Computed values

* CrFeB [Fmmm, No. 69]: r2SCAN Vzz(B) 1.11 ×10²¹ V/m², ηQ(B) 0.44, magnitude of the B quadrupole coupling constant 1.09 MHz, highest ν_NQR(B) 0.565 MHz
* Ti4GaC2P [P-6m2, No. 187]: r2SCAN Vzz(Ga) -15.7 ×10²¹ V/m², ηQ(Ga) 0.00, magnitude of the Ga quadrupole coupling constant 64.8 MHz, highest ν_NQR(Ga) 32.4 MHz, Vzz(C) 0.24 ×10²¹ V/m², ηQ(C) 0.00
* scheelite-type TbCrO4: r2SCAN+U Vzz(Cr) -4.54 ×10²¹ V/m², ηQ(Cr) 0.00, magnitude of the Cr quadrupole coupling constant 16.5 MHz, highest ν_NQR(Cr) 8.24 MHz, Vzz(O) 5.20 ×10²¹ V/m², ηQ(O) 0.70
* Mg7Rh2In2 [Immm, No. 71]: r2SCAN Vzz(Rh) -1.38 ×10²¹ V/m², ηQ(Rh) 0.14, Vzz(In) -7.30 ×10²¹ V/m², ηQ(In) 0.32, magnitude of the In quadrupole coupling constant 136 MHz, highest ν_NQR(In) 22.5 MHz
* Bi3AsSe3 [P21/m]: r2SCAN+rVV10 Vzz(As) -3.84 ×10²¹ V/m², ηQ(As) 0.19, magnitude of the As quadrupole coupling constant 28.9 MHz, highest ν_NQR(As) 14.5 MHz
* AgCu2SnF8 [C2/m, No. 12]: r2SCAN+U Vzz(Ag) -9.38 ×10²¹ V/m², ηQ(Ag) 0.60, Vzz(Cu) 10.1 ×10²¹ V/m², ηQ(Cu) 0.25, magnitude of the Cu quadrupole coupling constant 53.6 MHz, highest ν_NQR(Cu) 27.1 MHz
* KAgYCl5 [C2/c, No. 15]: r2SCAN+rVV10 Vzz(Y) -4.03 ×10²¹ V/m², ηQ(Y) 0.96
* Ti3TaZn2 [Pmmm]: r2SCAN Vzz(Ta) 13.0 ×10²¹ V/m², ηQ(Ta) 0.16, magnitude of the Ta quadrupole coupling constant 1000 MHz, highest ν_NQR(Ta) 214 MHz, Vzz(Zn) 2.77 ×10²¹ V/m², ηQ(Zn) 0.52
* Ba2MgPt4Ge3 [P-4m2, No. 115]: r2SCAN Vzz(Ba) -4.16 ×10²¹ V/m², ηQ(Ba) 0.06, magnitude of the Ba quadrupole coupling constant 23.7 MHz, highest ν_NQR(Ba) 11.9 MHz, Vzz(Mg) 1.05 ×10²¹ V/m², ηQ(Mg) 0.00
* BNH3F3 [Pbca]: r2SCAN+rVV10 Vzz(B) -0.27 ×10²¹ V/m², ηQ(B) 0.24, magnitude of the B quadrupole coupling constant 0.268 MHz, highest ν_NQR(B) 0.135 MHz, Vzz(N) -2.64 ×10²¹ V/m², ηQ(N) 0.03
* Fe2Ge3 [R-3c, No. 167]: r2SCAN Vzz(Fe) -2.24 ×10²¹ V/m², ηQ(Fe) 0.00, Vzz(Ge) 18.6 ×10²¹ V/m², ηQ(Ge) 0.77, magnitude of the Ge quadrupole coupling constant 88.1 MHz, highest ν_NQR(Ge) 13.9 MHz
* ScRhGa2 [Cmcm]: r2SCAN Vzz(Ga) 4.86 ×10²¹ V/m², ηQ(Ga) 0.04, magnitude of the Ga quadrupole coupling constant 20.1 MHz, highest ν_NQR(Ga) 10.1 MHz